Calculated properties

Calculations on an O atom (bonded to 2 In and 1 Zn; 3.57 Å from the defect) at an O vacancy (charge 0; the missing O was bonded to 2 Ga and 3 Zn; nearest metals Zn at 1.7 Å, Ga at 1.7 Å, Ga at 2.3 Å, Zn at 2.4 Å and Zn at 2.5 Å) in amorphous InGaZnO4 of low density (5.53 g/cm³) with LAK on r²SCAN geometries (remark: such values missed their lab check; a learned potential made the glass) yield a quadrupole coupling C_Q of ¹⁷O of 4.81 MHz. Calculations on an O atom (bonded to 2 In and 2 Zn at 1.99 to 2.27 Å) in amorphous InZnO_x (In/Zn = 1/5) (defect-free quenched configuration #2) with HSE06 on r²SCAN geometries (remark: such values missed their lab check; a learned potential made the glass) yield a quadrupole coupling C_Q of ¹⁷O of 2.45 MHz. With LAK on r²SCAN geometries, we obtain for an O atom (bonded to 2 In, 1 Ga and 1 Zn at 2.03 to 2.13 Å) in amorphous multicomponent oxide with In, Ga and Zn cations in a mole ratio of 2:2:1 (defect-free quenched configuration #6) (remark: such values missed their lab check; a learned potential made the glass; the sign means little, as η is near 1) a quadrupole coupling C_Q of ¹⁷O of -2.35 MHz. With LAK on r²SCAN geometries, we obtain for an O atom (bonded to 4 In at 2.14 to 2.24 Å) in In₂O₃ (amorphous) (defect-free quenched configuration #3) (remark: such values missed their lab check; a learned potential made the glass) a quadrupole coupling C_Q of ¹⁷O of -1.58 MHz.